First-principles data

Within a learned potential, amorphous Ga15Ge8S77 is found to have a density (d) of 2.485 g/cm³, a number density of 36.541 atoms/nm³ and an average coordination number of 2.523.
Within HSE, a missing O atom in a-Si0.3333O0.6667 (remark: this method missed its lab check; a learned potential made the glass; HSE06 spreads holes too much in silica; only 5 of 12 sites gave a value) is found to have a standard deviation over sites of the vertical charge transition level above the VBM, charge -1 to -2 of 0.53 eV.